Simulation summary

compound & space group & case & theory & remark & result \\
\hline
N$_{2}$O(ads) → N$_{2}$(ads) + O(ads) on the Cu(111) surface & - & - & harmonic transition-state theory on r2SCAN+rVV10//rev-vdW-DF2 & the same calculation in rev-vdW-DF2 missed its lab check on barriers; the saddle is mainly another motion than the bond's breaking & log10(k$_{f}$/s⁻¹) at 200 °C 9.8; log10(k$_{f}$/s⁻¹) at 300 °C 10.0; log10(k$_{f}$/s⁻¹) at 400 °C 10.1; log10 of the reverse rate constant in s⁻¹ at 300 °C, per site at unit coverages -11.1; log10 γ at 300 °C, γ = reaction probability per gas-surface collision -2.3 \\
a-Si$_{3}$N$_{4}$ surface bearing 4.3 NH$_{2}$ groups and 4.3 NH groups per nm² & - & benzotriazole adsorbed, simulation cell cross-section 1.16 nm² & optB88-vdW//r2SCAN+rVV10 & not checked against measurements; one patch of a glass that a learned potential made; the slab has a lower form & adsorption energy for molecular (undissociated) adsorption, negative if favourable -1.20 eV \\
PH$_{3}$ adsorbed on the Co/Si-terminated CoSi$_{2}$(110) surface & - & - & optB88-vdW//rev-vdW-DF2 & the same calculation in rev-vdW-DF2 missed its lab check on binding energies & ΔG of adsorption at 200 °C and a pressure of 10 Pa, harmonic adsorbate model -0.19 eV; ΔG of adsorption at 300 °C and a pressure of 10 Pa, harmonic adsorbate model 0.04 eV; ΔG of adsorption at 400 °C and a pressure of 10 Pa, harmonic adsorbate model 0.27 eV \\
gas-phase reaction InH3(CO) → InH3 + CO & - & - & CCSD(T)//PBE0-D3(BJ) & - & BDE at 298 K 22.0 kJ/mol \\
clean W(100) surface & - & one impact of a neutral 25 eV He atom, incident along the normal, on a line that passes 0.53 Å from W at the top and 1.73 Å from W 1.5 Å below the top, slab at 0 K, at the moment of the greatest force on the projectile & r2SCAN molecular dynamics & one trajectory, not a mean & force experienced by the projectile 87.8 eV/Å; nearest-neighbour projectile–W separation d$_{NN}$ 1.04 Å; projectile depth coordinate measured from the host's highest atom (positive into the solid) -0.84 Å; kinetic energy E$_{kin}$ of the bombarding particle 5.86 eV \\
Si dangling bond (backed by two Si and one O) with added CH3 near the interface of HfO2/SiO2 on Si(001) & - & 0.6 Å below the upper SiO$_{2}$/Si(001) interface (interface 1), in the Si & HSE06 & one site in one model & net spin polarization N↑ − N↓ in charge state 0 0.00 μB \\
gas-phase dissociation In(NMe2)⁺ → In + NMe2⁺ & - & - & ωB97M-V//ωB97X-D3(BJ) & not checked against measurements; a ground state's spin is unsure; the ion is taken intact, though it has a lower isomer & reaction energy for dissociation at 0 K 4.39 eV \\
a free-standing (101) film of 8 cation layers cut from polar orthorhombic (Pca21) HfO2 & - & polar axis c, with 3 NH3 taken up on each face per 36 Å² cell & one-shot HSE06 on r2SCAN+rVV10 orbitals and geometries & not checked against measurements; it may have no barrier to the lower form; some molecules are loosely bound and turn easily; sensitive to the arrangement of H; only metastable; the k-mesh can miss a band edge & ionization potential of the positively poled surface 3.36 eV; ionisation energy at the polarisation's negative face 5.86 eV; EA of the positively polarized surface 0.87 eV; electron affinity of the negative polar surface 3.37 eV; computed VBM–CBM gap (counting any surface states) 2.50 eV \\
MoCl$_{5}$* → MoCl$_{4}$* + Cl* on Mo(110) precovered with 3.6 CH$_{3}$/nm² & - & cell cross-section 1.12 nm^2 & optB88-vdW//rev-vdW-DF2 & the same calculation in rev-vdW-DF2 missed its lab check on clean surfaces' barriers; the saddle has no imaginary mode on a rigid slab; the layer rearranges into a higher form than its reference, and a lower one may exist & saddle-point energy with respect to the gaseous reactant -6.01 eV \\
InGaZnO$_{4}$ with an amorphous structure & - & O atom (bonded to 2 Ga and 1 Zn; 2.83 Å from the defect) at an O vacancy holding one H (charge -1; as H on metal; the missing O was bonded to 1 In and 3 Ga; nearest metals Ga at 2.0 Å, Ga at 2.2 Å, Ga at 2.5 Å, In at 2.5 Å and In at 2.9 Å) & HSE06 on r2SCAN geometries & such values missed their lab check; a learned potential made the glass; metals trap two of the electrons, and in HSE06 such forms are almost never as stable as charge +1 & ¹⁷O quadrupolar coupling constant C_Q 5.33 MHz \\
isolated S⁰–Hg⁰ atom pair & - & lowest electronic state found, head-on collision, vs. center-of-mass energy & scalar-relativistic Hartree-Fock & not checked against measurements & r$_{min}$(E = 1 eV) 2.114 Å; r$_{min}$(E = 3 eV) 1.899 Å; r$_{min}$(E = 10 eV) 1.622 Å; r$_{min}$(E = 30 eV) 1.366 Å; r$_{min}$(E = 100 eV) 1.081 Å; r$_{min}$(E = 300 eV) 0.845 Å \\
decomposition of adsorbed CCN to adsorbed CN and adsorbed atomic carbon over the Ni-terminated (100) surface of δ-Ni$_{2}$Si (lattice constants b < a < c) & - & - & r2SCAN+rVV10//rev-vdW-DF2 & the same calculation in rev-vdW-DF2 missed its lab check & energy barrier for the surface reaction from the adsorbed initial state 1.05 eV \\
amorphous indium gallium zinc oxide with an atomic ratio of In:Ga:Zn = 4:2:3 & - & In atom (with a share of the trapped electrons; neighbours O at 2.10, 2.16, 2.20 and 2.56 Å; nearest metal In at 2.83 Å; 5.02 Å from the defect) at interstitial H (charge -1; as a hydroxyl; nearest metals Ga at 2.4 Å, Zn at 2.6 Å, Zn at 2.8 Å, In at 2.9 Å and Ga at 3.0 Å) & r2SCAN & not checked against measurements; a learned potential made the glass; metals trap two of the electrons, and in HSE06 such forms are almost never as stable as charge +1; without the cell's charged background, about 0.2 eV higher per unit of positive charge; with the core hole its sign may differ & In 1s binding energy shift in the initial-state approximation, relative to the In mean in the pristine film 0.31 eV; In 1s binding energy shift in the initial-state approximation, relative to the same atom without the defect 0.24 eV \\
the aqueous cleavage of the Si-O bond of Si(OSiH3)(OH)2-OSiH3 (a cluster model of SiO2) by HF & - & no further explicit waters, etchant at 1 mol/L, associative path & ωB97M-V/SMD//B3LYP-D4 & this method missed its lab check & relative electronic energy of the pre-reactive complex (separated reactants set to zero) -28.2 kJ/mol; ΔE$_{elec}$ of TS1 (Si–F formation, H transfer) vs. separated reactants 50.1 kJ/mol; adduct-intermediate electronic energy measured from the reactants at infinite separation -42.0 kJ/mol; E$_{elec}$(TS2, Si–O breaking and H transfer) − E$_{elec}$(separated reactants) 54.8 kJ/mol; relative electronic energy of the product complex (separated reactants set to zero) -45.5 kJ/mol \\
amorphous indium gallium zinc oxide with an atomic ratio of In:Ga:Zn = 2:2:1 & - & In atom (bonded to 6 O at 2.12 to 2.45 Å), defect-free quenched configuration #3 & LAK on r2SCAN geometries & such values missed their lab check, which had only other elements; a learned potential made the glass & QCC C_Q for In-115 221 MHz \\
gas-phase reaction Al(CH2CHCH2)(N(CH3)2)2 → Al(N(CH3)2) + CH3N(CH3)CH2CHCH2 & - & - & transition-state theory on PBE0-D3(BJ) with Lindemann falloff & the same calculation in ωB97M-V missed its lab check on main-group rates; the saddle lies below the separated products & lg(k/s⁻¹) at 300 °C in 100 Pa of N$_{2}$ -3.3 \\
CaRh2P2 & I4/mmm & r2SCAN structure & PBEsol & - & a-axis ρ₀λ figure of merit in the constant-mean-free-path approximation 28.5 ×10⁻¹⁶ Ω m²; ρ₀λ product along c (constant mean free path approximation) 12.6 ×10⁻¹⁶ Ω m²; ρ·λ (constant-MFP model, with ρ taken as 3/Tr σ) 20.0 ×10⁻¹⁶ Ω m² \\
amorphous indium gallium zinc oxide with an atomic ratio of In:Ga:Zn = 1:3:2 & - & Ga atom (bonded to 4 O at 1.81 to 1.92 Å), defect-free quenched configuration #7 & LAK on r2SCAN geometries & such values missed their lab check; a learned potential made the glass & NQCC C_Q for Ga-71 19.5 MHz \\
gaseous AlMePh & - & name: methyl(phenyl)aluminium & ωB97M-V//ωB97X-D3(BJ) & - & root-mean-square (RMS) radius of the orbital occupied by the extra electron in the geometry-optimized anion 2.1 Å \\
EtSH adsorbed on Si(111), with one CH3 on each top Si atom & - & molecular adsorbate, areal density 0.87 nm⁻² & ωB97M-V//r2SCAN+rVV10 & not checked against measurements & E$_{ad}$ (negative values indicate attraction to the surface) -0.29 eV \\
gas-phase dissociative electron attachment e⁻ + Nb(NtBu)Br3 → NbBr3 + NtBu⁻ & - & - & B2GP-PLYP-D3(BJ)//ωB97X-D3(BJ) & not checked against measurements; the double hybrid and the other functionals disagree & minimum energy thermochemically required for the reaction at 0 K 5.95 eV \\
m-zirconium oxide & - & point defect Se$_\text{O}$, charge-state-specific ground-state geometry & r2SCAN & not checked against measurements & charge-state -1 relaxation volume, Fermi level pinned to the valence band edge 7.6 Å³; relaxation volume in charge state -1 with the Fermi level at the conduction band minimum 7.5 Å³ \\
C & Fd-3m & B on C's site next to N on C's site, charge 0, atom: B with 3 C at 1.57 Å and 1 N at 1.60 Å, part of the defect & PBEsol ΔSCF on r2SCAN geometries & such values missed their lab check, which had only other elements & B 1s core-level binding energy shift relative to substitutional B on the C site in charge state -1 2.17 eV \\
low quartz (silicon dioxide) & - & F$_\text{i}$-F$_\text{O}$ complex, charge-state-specific ground-state geometry & DD-r2SCAN & the pair may not be bound; not checked against measurements & charge-state transition level (0/2-) referenced to the VBM 9.01 eV; linear pressure coefficient of ε(0/-2) − E$_{VBM}$ -35 meV/GPa; pressure derivative of the (0/-2) level depth below the conduction-band minimum 164 meV/GPa \\